- aqueous-phase [Cu(NH2OH)2(H2O)4]2+, octahedral, doublet, ligand bound by 1 O on N and 1 amine N, protonated at O on N and amine N; ligand, in any protonation state: hydroxylamine: B3LYP-D4/C-PCM with 12 explicit outer waters mean bond length from Cu to the ligand's O on N 2.003 Å, average Cu–N(amine) bond length 2.049 angstrom, average Cu–OH₂ bond length 2.252 angstrom, number of H-bonds donated to outer-shell waters 11, number of H-bonds accepted by the solute from the outer waters 4